W2SSe3 (P3m1) | rev-vdW-DF2 | energy relative to the P-3m1 order with 20% unlike pairs: -0.898 meV/atom